Computed values

TASK on r2SCAN+rVV10 geometries predicts that a zero-bias MIM junction of FE Hf0.5Zr0.5O2(111) (Pca2_1) with Ru(0001) on both sides (6 cation planes thick, ordered alloy, hcp Ru strained to fit the film, abrupt single-domain model, polarization counted from cubic fluorite, with 1/2 O removed and 1/2 N added for each outermost cation at its top interface, polarized away from the top interface) (remark: the same calculation in HSE06 missed its lab check) has an electron barrier (interface that the polarization points away from) of 2.00 eV, an electron barrier (interface that the polarization points toward) of 2.42 eV, a hole barrier (interface that the polarization points away from) of 3.32 eV and a hole barrier (interface that the polarization points toward) of 2.90 eV.

LDA on r2SCAN+rVV10 geometries predicts that a zero-bias MIM junction of FE Hf0.5Zr0.5O2(001) (Pca2_1) with W(110) on both sides (8 cation layers, chemically ordered alloy, body-centered cubic W strained into lattice match with the film, sharp-interface monodomain model, P relative to Fm-3m fluorite, top-interface N excess of 1/2 per terminating cation, polarized from bottom to top) (remark: the same calculation in HSE06 missed its lab check) has an electron barrier (interface that the polarization points away from) of 1.31 eV, an electron barrier (interface that the polarization points toward) of 1.53 eV, a hole barrier (interface that the polarization points away from) of 2.69 eV and a hole barrier (interface that the polarization points toward) of 2.47 eV.

r2SCAN+rVV10 predicts that a zero-bias junction of FE ZrO2(001) (Pca2_1) with Ta-terminated TaC(111) on both sides (NaCl-type TaC strained onto a film of 8 cation planes, sharp-interface monodomain model, polarization relative to the cubic CaF₂-type structure) (remark: the same calculation in HSE06 missed its lab check) has an electron barrier (interface that the polarization points away from) of 0.94 eV, an electron barrier (interface that the polarization points toward) of 1.51 eV, a hole barrier (interface that the polarization points away from) of 3.49 eV and a hole barrier (interface that the polarization points toward) of 2.92 eV.

HSE06 band edges on the r2SCAN+rVV10 line-up gives a shorted capacitor of wurtzite GaN (0001) between W(110) electrodes (8 cation planes thick, bcc W strained to fit the film, single domain) (remark: this method missed its lab check; an interface reacted; a band edge is near the Fermi level in r2SCAN+rVV10, so carriers may spill into the film; in GaN, electron barriers came out too high and hole barriers too low) an electron barrier (interface that the polarization points away from) of 0.66 eV, an electron barrier (interface that the polarization points toward) of 1.72 eV, a hole barrier (interface that the polarization points away from) of 2.58 eV and a hole barrier (interface that the polarization points toward) of 1.51 eV.

TASK on r2SCAN+rVV10 geometries predicts that a short-circuited metal-insulator-metal stack (metal: Rh(110), insulator: wurtzite Al0.67Sc0.33N(0001)) (sharp-interface monodomain model, 8 cation planes, ordered supercell with zigzag minority-cation chains, Rh (fcc, Fm-3m) strained to the film's in-plane cell) (remark: the same calculation in HSE06 missed its lab check; the electrode is strained by up to 5.0%) has an electron barrier (interface that the polarization points away from) of 2.40 eV, an electron barrier (interface that the polarization points toward) of 1.38 eV, a hole barrier (interface that the polarization points away from) of 1.29 eV and a hole barrier (interface that the polarization points toward) of 2.31 eV.

HSE06 band edges on the r2SCAN+rVV10 line-up predicts that a zero-bias junction of FE ZrO2(001) (Pca2_1) with Zr-terminated ZrN(111) on both sides (NaCl-type ZrN strained onto a film of 8 cation planes, sharp-interface monodomain model, polarization relative to the cubic CaF₂-type structure) (remark: this method missed its lab check; the electrode is strained by up to 6.2%; a band edge is near the Fermi level in r2SCAN+rVV10, so carriers may spill into the film) has an electron barrier (interface that the polarization points away from) of 1.09 eV, an electron barrier (interface that the polarization points toward) of 0.70 eV, a hole barrier (interface that the polarization points away from) of 4.46 eV and a hole barrier (interface that the polarization points toward) of 4.85 eV.

PBEsol on r2SCAN+rVV10 geometries predicts that a metal–ferroelectric–metal stack (P4mm PbTiO3 (001) film, VN (001) electrodes, short-circuited) (17 cation planes thick, ending in TiO2, rock-salt VN strained to fit the film, abrupt single-domain model) (remark: the same calculation in HSE06 missed its lab check; the electrode is strained by up to 5.3%; sensitive to the k-mesh; carriers spilled into the film in r2SCAN+rVV10, so barriers and fields reflect a pinned band edge, not the interface) has an electron barrier (interface that the polarization points away from) of 0.16 eV, an electron barrier (interface that the polarization points toward) of -0.35 eV, a hole barrier (interface that the polarization points away from) of 1.48 eV and a hole barrier (interface that the polarization points toward) of 1.99 eV.

spin-polarized r2SCAN+rVV10 on geometries relaxed without spin predicts that a zero-bias junction of FE HfO2(001) (Pca2_1) with Ti-terminated TiN(111) on both sides (NaCl-type TiN strained onto a film of 8 cation planes, sharp-interface monodomain model, polarization relative to the cubic CaF₂-type structure) (remark: the same calculation in HSE06 missed its lab check) has an electron barrier (interface that the polarization points away from) of 1.15 eV, an electron barrier (interface that the polarization points toward) of 1.17 eV, a hole barrier (interface that the polarization points away from) of 3.82 eV and a hole barrier (interface that the polarization points toward) of 3.80 eV.

spin-polarized r2SCAN+rVV10 on geometries relaxed without spin predicts that a shorted capacitor of polar (Pca21) Hf0.5Zr0.5O2 (001) between V-ended VN(111) electrodes (8 cation planes thick, ordered alloy, rock-salt VN strained to fit the film, abrupt single-domain model, polarization counted from cubic fluorite) (remark: the same calculation in HSE06 missed its lab check) has an electron barrier (interface that the polarization points away from) of 1.22 eV, an electron barrier (interface that the polarization points toward) of 1.55 eV, a hole barrier (interface that the polarization points away from) of 3.40 eV and a hole barrier (interface that the polarization points toward) of 3.07 eV.

HSE06 band edges on the r2SCAN+rVV10 line-up gives a short-circuited TiB2(0001)/Al0.67Sc0.33N(0001)/TiB2(0001) capacitor with a wurtzite film and B-terminated electrodes (TiB2 of AlB2 structure type constrained to the film's in-plane cell, ordered alloy 8 cationic layers thick with minority cations along zigzag chains, one domain, sharp interfaces) (remark: this method missed its lab check; the electrode is strained by up to 6.8%; an electrode reconstructed) an electron barrier (interface that the polarization points away from) of 1.61 eV, an electron barrier (interface that the polarization points toward) of 3.05 eV, a hole barrier (interface that the polarization points away from) of 2.81 eV and a hole barrier (interface that the polarization points toward) of 1.37 eV.

PBEsol with a finer k-mesh on r2SCAN+rVV10 geometries gives a shorted capacitor of wurtzite AlN (0001) between WSi2(110) electrodes (8 cation planes thick, tetragonal WSi2 strained to fit the film, abrupt single-domain model) (remark: the same calculation in HSE06 missed its lab check; an electrode reconstructed) an electron barrier (interface that the polarization points away from) of 2.21 eV, an electron barrier (interface that the polarization points toward) of 2.53 eV, a hole barrier (interface that the polarization points away from) of 2.01 eV and a hole barrier (interface that the polarization points toward) of 1.70 eV.

TASK on r2SCAN+rVV10 geometries gives a short-circuited RuAl/PbTiO3/RuAl (001) heterostructure with Ru-terminated RuAl and with PbTiO3 in the tetragonal P4mm phase (PbO-terminated film of 17 cation planes, RuAl electrodes (CsCl structure) coherently strained to the film, sharp interfaces, monodomain) (remark: the same calculation in HSE06 missed its lab check; the electrode is strained by up to 8.0%) an electron barrier (interface that the polarization points away from) of 0.51 eV, an electron barrier (interface that the polarization points toward) of 0.69 eV, a hole barrier (interface that the polarization points away from) of 2.06 eV and a hole barrier (interface that the polarization points toward) of 1.87 eV.

r2SCAN+rVV10 gives the TiN/Al0.67Sc0.33N/TiN stack in short circuit ((0001)-oriented wurtzite film, Ti-terminated (111) electrodes) (idealized single-domain stack with sharp interfaces, film of 8 cation planes with minority cations ordered in zigzag chains, its in-plane lattice imposed on TiN (NaCl prototype)) (remark: the same calculation in HSE06 missed its lab check; the electrode is strained by up to 5.6%) an electron barrier (interface that the polarization points away from) of 0.74 eV, an electron barrier (interface that the polarization points toward) of 1.78 eV, a hole barrier (interface that the polarization points away from) of 2.66 eV and a hole barrier (interface that the polarization points toward) of 1.62 eV.

TASK on r2SCAN+rVV10 geometries gives a shorted capacitor of tetragonal (P4mm) BaTiO3 (001) between Ru-ended RuAl(001) electrodes (16 cation planes thick, ending in TiO2 below and BaO above, CsCl-type RuAl strained to fit the film, abrupt single-domain model, polarized away from the top interface) (remark: the same calculation in HSE06 missed its lab check; the electrode is strained by up to 5.9%; carriers spilled into the film in r2SCAN+rVV10, so barriers and fields reflect a pinned band edge, not the interface) an electron barrier (interface that the polarization points away from) of -0.10 eV, an electron barrier (interface that the polarization points toward) of -0.01 eV, a hole barrier (interface that the polarization points away from) of 2.72 eV and a hole barrier (interface that the polarization points toward) of 2.63 eV.

RPBE on r2SCAN+rVV10 geometries predicts that a short-circuited thin-film capacitor of (001)-oriented P4mm PbZr0.5Ti0.5O3 contacted by the VO2 planes of two SrVO3(001) electrodes (17 cation planes thick, ending in PbO, ordered alloy, cubic perovskite SrVO3 strained to fit the film, abrupt single-domain model) (remark: the same calculation in HSE06 missed its lab check; sensitive to spin; a band edge is near the Fermi level in r2SCAN+rVV10, so carriers may spill into the film) has an electron barrier (interface that the polarization points away from) of 1.12 eV, an electron barrier (interface that the polarization points toward) of 0.00 eV, a hole barrier (interface that the polarization points away from) of 1.38 eV and a hole barrier (interface that the polarization points toward) of 2.50 eV.

HSE06 band edges on the r2SCAN+rVV10 line-up gives a shorted capacitor of wurtzite Al0.67Sc0.33N (0001) between Pt(111) electrodes (8 cation planes thick, ordered alloy with zigzag chains of the rarer cation, fcc Pt strained to fit the film, abrupt single-domain model, with Al in place of all the outermost cations at its top interface, polarized away from the top interface) (remark: this method missed its lab check) an electron barrier (interface that the polarization points away from) of 2.30 eV, an electron barrier (interface that the polarization points toward) of 2.52 eV, a hole barrier (interface that the polarization points away from) of 1.93 eV and a hole barrier (interface that the polarization points toward) of 1.70 eV.

PBEsol on r2SCAN+rVV10 geometries predicts that a shorted capacitor of tetragonal (P4mm) PbTiO3 (001) between Pd(001) electrodes (17 cation planes thick, ending in PbO, fcc Pd strained to fit the film, abrupt single-domain model) (remark: the same calculation in HSE06 missed its lab check) has an electron barrier (interface that the polarization points away from) of 1.24 eV, an electron barrier (interface that the polarization points toward) of 0.54 eV, a hole barrier (interface that the polarization points away from) of 0.43 eV and a hole barrier (interface that the polarization points toward) of 1.13 eV.

PBEsol with a finer k-mesh on r2SCAN+rVV10 geometries gives a short-circuited metal-insulator-metal stack (metal: Mo(110), insulator: wurtzite Al0.75Sc0.25N(0001)) (8 cation layers thick, ordered alloy with zigzag minority-cation chains, bcc Mo strained to match the film, abrupt interfaces, single domain) (remark: the same calculation in HSE06 missed its lab check; the electrode is strained by up to 6.3%) an electron barrier (interface that the polarization points away from) of 1.20 eV, an electron barrier (interface that the polarization points toward) of 1.92 eV, a hole barrier (interface that the polarization points away from) of 2.46 eV and a hole barrier (interface that the polarization points toward) of 1.74 eV.

PBEsol with a finer k-mesh on r2SCAN+rVV10 geometries gives a shorted capacitor of tetragonal (P4mm) BaTiO3 (001) between Ir(001) electrodes (17 cation planes thick, ending in BaO, fcc Ir strained to fit the film, abrupt single-domain model) (remark: the same calculation in HSE06 missed its lab check; carriers spilled into the film in r2SCAN+rVV10, so barriers and fields reflect a pinned band edge, not the interface) an electron barrier (interface that the polarization points away from) of -0.23 eV, an electron barrier (interface that the polarization points toward) of 0.66 eV, a hole barrier (interface that the polarization points away from) of 2.07 eV and a hole barrier (interface that the polarization points toward) of 1.19 eV.

HSE06 band edges on the r2SCAN+rVV10 line-up gives a short-circuited thin-film capacitor of (001)-oriented P4mm BaTiO3 contacted by the SrO planes of two SrRuO3(001) electrodes (17 cation planes thick, ending in TiO2, cubic perovskite SrRuO3 strained to fit the film, abrupt single-domain model, with Al in place of all the outermost cations at its top interface, polarized toward the top interface) (remark: this method missed its lab check; sensitive to spin) an electron barrier (interface that the polarization points away from) of 1.69 eV, an electron barrier (interface that the polarization points toward) of 1.73 eV, a hole barrier (interface that the polarization points away from) of 1.64 eV and a hole barrier (interface that the polarization points toward) of 1.60 eV.

PBEsol on r2SCAN+rVV10 geometries predicts that a shorted capacitor of wurtzite Al0.67Sc0.33N (0001) between Ru(0001) electrodes (6 cation planes thick, ordered alloy with zigzag chains of the rarer cation, hcp Ru strained to fit the film, abrupt single-domain model) (remark: the same calculation in HSE06 missed its lab check; the film is so thin that its interfaces distort its middle) has an electron barrier (interface that the polarization points away from) of 0.99 eV, an electron barrier (interface that the polarization points toward) of 1.48 eV, a hole barrier (interface that the polarization points away from) of 1.76 eV and a hole barrier (interface that the polarization points toward) of 1.27 eV.

LDA on r2SCAN+rVV10 geometries predicts that a zero-bias junction of FE Hf0.5Zr0.5O2(001) (Pca2_1) with Ti-terminated TiN(111) on both sides (ordered-alloy film of 8 cation layers, rocksalt TiN strained to the film lattice, monodomain with sharp interfaces, P relative to cubic fluorite, 1/2 O added per outermost cation at the top interface, P directed away from the top electrode) (remark: the same calculation in HSE06 missed its lab check; the film became distorted at an interface) has an electron barrier (interface that the polarization points away from) of 0.55 eV, an electron barrier (interface that the polarization points toward) of 0.44 eV, a hole barrier (interface that the polarization points away from) of 3.42 eV and a hole barrier (interface that the polarization points toward) of 3.53 eV.

LDA on r2SCAN+rVV10 geometries predicts that a zero-bias MIM junction of FE Hf0.5Zr0.5O2(001) (Pca2_1) with Pd(111) on both sides (8-cation-layer film, cation-ordered, fcc Pd electrodes strained to the film's lattice, monodomain, sharp interfaces, polarization referenced to the cubic fluorite phase) (remark: the same calculation in HSE06 missed its lab check; the electrode is strained by up to 5.4%) has an electron barrier (interface that the polarization points away from) of 2.14 eV, an electron barrier (interface that the polarization points toward) of 2.43 eV, a hole barrier (interface that the polarization points away from) of 1.85 eV and a hole barrier (interface that the polarization points toward) of 1.56 eV.

r2SCAN+rVV10 predicts that a short-circuited NiSi2(110)/wurtzite AlN(0001)/NiSi2(110) capacitor (8 cation layers in the film, NiSi2 (CaF2 prototype) strained to the film's in-plane lattice, sharp-interface monodomain model) (remark: the same calculation in HSE06 missed its lab check; an electrode reconstructed) has an electron barrier (interface that the polarization points away from) of 1.85 eV, an electron barrier (interface that the polarization points toward) of 2.53 eV, a hole barrier (interface that the polarization points away from) of 3.09 eV and a hole barrier (interface that the polarization points toward) of 2.41 eV.